First-principles data

PBEsol on rescaled r²SCAN geometries gives an unsupported Ø 1.28 nm nanowire with [100] axial orientation, made of TiAl [P4/mmm, no. 123] (4-atom-cell indexing, 32-atom period of composition Al16Ti16, T = 300 K, transport along the wire axis) (remark: not checked against measurements) a ballistic Landauer conductance of 6.01 G₀, a ballistic conductance per unit area of 0.364 ×10¹⁵ S/m², a (G_bal/A)/(G_bal/A)_bulk of 0.407, a bulk-normalized conductivity (CRTA, same τ as bulk) of 0.159 and a majority-spin fraction of the ballistic conductance of 49 %.
RPBE on rescaled r²SCAN geometries predicts that an unsupported Ø 0.48 nm nanowire with [10-10] axial orientation, made of Re [P6_3/mmc, no. 194] (temperature 300 K, axial current flow, 6 atoms in the 1D unit cell) (remark: not checked against measurements; functionals differ widely on its moments) has a G_ball (ΔE_F = -0.2 eV) of 2.18 G₀, a G_ball (ΔE_F = -0.1 eV) of 2.01 G₀, a G_ball (ΔE_F = +0.1 eV) of 1.03 G₀ and a G_ball (ΔE_F = +0.2 eV) of 1.00 G₀.
RPBE on rescaled r²SCAN geometries gives a free-standing 0.42 nm diameter [100] nanowire of ZrSi2 [Cmcm] (3 atoms per repeat, as ZrSi2, 300 K, current along the wire) (remark: not checked against measurements; another spin state competes) a G_ball (ΔE_F = -0.2 eV) of 1.75 G₀, a G_ball (ΔE_F = -0.1 eV) of 1.49 G₀, a G_ball (ΔE_F = +0.1 eV) of 1.82 G₀ and a G_ball (ΔE_F = +0.2 eV) of 2.27 G₀.
PBEsol on rescaled r²SCAN geometries gives an unsupported Ø 1.09 nm nanowire with [110] axial orientation, made of Ru2Al3 [I4/mmm, no. 139] (longitudinal transport at 300 K, one 30-atom Al18Ru12 unit per period) (remark: not checked against measurements; functionals differ widely on its moments; its moments gain little, and may vanish with more k-points) a G_ball (ΔE_F = -0.2 eV) of 4.42 G₀, a G_ball (ΔE_F = -0.1 eV) of 4.08 G₀, a G_ball (ΔE_F = +0.1 eV) of 4.78 G₀ and a G_ball (ΔE_F = +0.2 eV) of 5.56 G₀.
DFT (r2SCAN) gives a free-standing 0.48 nm diameter [0001] nanowire of NbSi2 [P6222] (8 atoms per repeat, as Nb3Si5, 300 K, current along the wire) (remark: not checked against measurements; partly reconstructed from the ideal cut; another spin state competes) a ballistic Landauer conductance of 1.01 G₀, a ballistic conductance per unit area of 0.439 ×10¹⁵ S/m², a (G_bal/A)/(G_bal/A)_bulk of 1.30 and a bulk-normalized conductivity (CRTA, same τ as bulk) of 0.813.
DFT (r2SCAN) gives an unsupported Ø 0.49 nm nanowire with [001] axial orientation, made of Ta2Si [I4/mcm, no. 140] (longitudinal transport at 300 K, one 6-atom Ta4Si2 unit per period) (remark: not checked against measurements; magnetic here, unlike the bulk, perhaps spuriously; another spin state competes; gapped, so only thermal carriers conduct and the value is very unsure) a ballistic Landauer conductance of 0.242 G₀, a ballistic conductance per unit area of 0.0984 ×10¹⁵ S/m², a (G_bal/A)/(G_bal/A)_bulk of 0.190 and a bulk-normalized conductivity (CRTA, same τ as bulk) of 0.0871.
DFT (r2SCAN) gives an unsupported Ø 0.94 nm nanowire with [100] axial orientation, made of Al3Zr [I4/mmm, no. 139] (Strukturbericht D0₂₃, 16 atoms per translational repeat, stoichiometry Al12Zr4, at 300 K, longitudinal current) (remark: not checked against measurements; magnetic here, unlike the bulk, perhaps spuriously; its moments gain little, and may vanish with more k-points) a G_ball (ΔE_F = -0.2 eV) of 4.60 G₀, a G_ball (ΔE_F = -0.1 eV) of 4.04 G₀, a G_ball (ΔE_F = +0.1 eV) of 5.16 G₀ and a G_ball (ΔE_F = +0.2 eV) of 5.34 G₀.
PBEsol on rescaled r²SCAN geometries gives an unsupported Ø 1.05 nm nanowire with [010] axial orientation, made of IrSi [Pnma, no. 62] (longitudinal transport at 300 K, one 20-atom Ir10Si10 unit per period) (remark: not checked against measurements; functionals differ widely on its moments; its moments gain little, and may vanish with more k-points) a G_ball (ΔE_F = -0.2 eV) of 4.84 G₀, a G_ball (ΔE_F = -0.1 eV) of 4.86 G₀, a G_ball (ΔE_F = +0.1 eV) of 6.30 G₀ and a G_ball (ΔE_F = +0.2 eV) of 7.28 G₀.